r²SCAN+SOC gives the (010) orthorhombic Pd₃Au₂Al surface (Cmmm, #65) (d_slab = 12.4 Å) a theoretical band gap of 0.0 eV.

DFT-r2SCAN gives the (101̄0) hexagonal HfMoAs surface (P6̄2m, #189) (d_slab = 6.1 Å) a density of states within about 0.2 eV of the Fermi level of 0.705 states/eV per atom.

MACE-MPA-0+D3(BJ) (machine-learned potential) predicts that cubic Ti₆Ga₂Se (Fm3̄m, #225) has a formation energy of -0.3 eV/atom.

DFT-PBEsol predicts that rhombohedral ZrTiNi₂Ge₂ (R3m, #160) has an electron effective mass of 0.78 m_e.

DFT-PBEsol predicts that tetragonal NbW₂Si₆ (I4/mmm, #139) has an elastic constant C33 of 506.3 GPa, an elastic constant C44 of 208.0 GPa, a Poisson's ratio (Hill average) of 0.180, a longitudinal speed of sound in a polycrystal of 7.293 km/s, a transverse speed of sound in a polycrystal of 4.557 km/s and an elastic Debye temperature of 624.6 K.

DFT-r2SCAN gives Zn at the Mg position in tetragonal BaCa₂Mg (P4/mmm, #123) (1-in-8 replacement) a substitution energy of -0.2 eV.

DD-r²SCANH gives Si at the B position in rhombohedral KBO₂ (potassium metaborate) (R3̄c, #167) (1-in-12 replacement) a theoretical widest gap near the Fermi level of 4.126 eV, a theoretical gap between filled and empty levels of 4.074 eV, a net spin moment of the cell of 1 μB and a largest spin moment on one atom of 0.130 μB.

DFT-HSE06 predicts that the (010) orthorhombic MnFe₄Ni surface (Amm2, #38) (d_slab = 4.2 Å) (remark: doubtful) has a work function of 3.8 eV.

SevenNet-l3i5 (machine-learned potential) gives Sb at the Ge position (site 1 of 2) in trigonal Si₃CGe₂ (P3m1, #156) (1-in-8 replacement) (remark: doubtful: it relaxed to a cell whose proportions differ from the given one's by over 8%) a substitution energy of 0.9 eV.

r²SCAN+rVV10 gives Zr2Sn2S7Se (Pm) a formation energy of -1.1 eV/atom.

DFT-HSE06 gives the (100) tetragonal La₃Ni₂N₃P₂ surface (I4/mmm, #139) (d_slab = 5.7 Å) a density of states within about 0.2 eV of the Fermi level of 0.399 states/eV per atom.

DFT-r2SCAN gives the (112̄0) rhombohedral TiTa₂NbMo₄ surface (R3̄m, #166) (d_slab = 4.5 Å) a theoretical band gap of 0.0 eV.

r²SCAN+D3(BJ)-ATM predicts that the (112̄0) rhombohedral Ba₄N₂HBr surface (R3̄m, #166) (d_slab = 8.0 Å) has an ionization potential of 2.2 eV.

DFT-PBEsol gives the (101̄0) hexagonal Sc₃RhGa₃Si₂ surface (P6̄2m, #189) (d_slab = 5.7 Å) a work function of 3.7 eV.

SevenNet-l3i5 (machine-learned potential) gives K2CuCoH6 (P-3m1) a volume of 13 Å³/atom.

GAM gives Zr5BN4 (I4/m) a density of states within about 0.4 eV of the Fermi level of 0.283 states/eV per atom.

DFT-PBEsol predicts that N substituting for O (next to 2 Ge) in YAlGeO5 (Pbam) (1 in 20) has a net spin moment of the cell of 1 μB and a largest spin moment on one atom of 0.467 μB.

DFT-r2SCAN predicts that a neutral Al vacancy (site 2 of 3) in Y2MnPt3Al4 (P-4m2) (30-atom cell) has a density of states within about 0.4 eV of the Fermi level of 0.562 states/eV per atom, a spin polarisation near the Fermi level of -1.88 %, a net spin moment of the cell of 9.941 μB and a largest spin moment on one atom of 3.829 μB.

r²SCAN+SOC gives N substituting for B (5-fold site) in Sr3Rh8B6 (Fmmm) (1 in 12) a density of states within about 0.4 eV of the Fermi level of 0.260 states/eV per atom.

DFT-PBEsol predicts that the (010) monoclinic HfTa₂MoC₄ surface (C2/m, #12) (d_slab = 6.3 Å) has a surface energy of 3.4 J/m2.

GAM gives PtCoRh4Al6 (Amm2) a density of states within about 0.4 eV of the Fermi level of 0.381 states/eV per atom.

DFT (LDA) predicts that Al at the Pt position in trigonal YPt₂B (P3₂12, #153) (1-in-18 replacement) (remark: doubtful: it includes the strain energy of another functional's geometry) has a substitution energy of 2.2 eV.

DFT (LDA) gives the (110) Heusler VNi₂Al surface (d_slab = 8.1 Å) a work function of 4.8 eV.

r²SCAN+D3(BJ) predicts that a two-dimensional crystal of monoclinic HfSn₄S₉Se (Cm, #8) (1-layer) has a mean distance to the nearest neighbour of 2.565 Å, a height between the outermost atoms of 3.073 Å, a lattice constant a of 3.668 Å and a lattice constant b of 31.82 Å.

DFT-PBEsol predicts that the (101̄0) hexagonal Pd₃Ni₃Ge₂Si surface (P6̄2m, #189) (d_slab = 10.7 Å) has a surface energy of 1.7 J/m2.

DFT-r2SCAN predicts that tetragonal Sr₈Ca (I4/mmm, #139) has a volume of 55 Å³/atom.

HSE12s predicts that the (101) tetragonal CoPd₄Al₅ surface (P4/mmm, #123) (d_slab = 11.6 Å) (remark: doubtful: it includes the strain energy of another functional's geometry) has a surface energy of 2.0 J/m2.

rVV10 gives trigonal PtPdTe₃S (P3m1, #156) an elastic constant C44 of 19.31 GPa and a Poisson's ratio (Hill average) of 0.313.

DFT-r2SCAN gives monoclinic InGaAl₂NP₃ (Cm, #8) an energy of mixing from In2Al2NP3 and Ga2Al2NP3 in the P3m1 structure of -1.791 meV/atom.

DFT-HSE06 gives the (112̄0) trigonal CsRbCd₂P₂ surface (P3̄m1, #164) (d_slab = 8.8 Å) an ionization potential of 3.8 eV.

DFT-HSE06 gives orthorhombic VMoGe₄ (Cmme, #67) a theoretical band gap of 0.0 eV.

SevenNet-0+D3(BJ) (machine-learned potential) gives monoclinic Bi₂Sb₄SeTe₈ (C2/m, #12) (remark: without LO-TO splitting) a highest zone-center phonon of 163 cm-1.